compound & theory & remark & adsorption energy from the free atom (negative if bound) [eV] \\
\hline
single cobalt adatom on the (111) surface of copper with quarter-monolayer chlorine coverage & DFT-PBEsol & the same calculation in r2SCAN+rVV10 missed its lab check on metal adatoms; the added element's arrangement is assumed & -4.397 \\
Bi adatom on Ta(110) & r2SCAN+rVV10 & this method missed its lab check on metal adatoms & -4.310 \\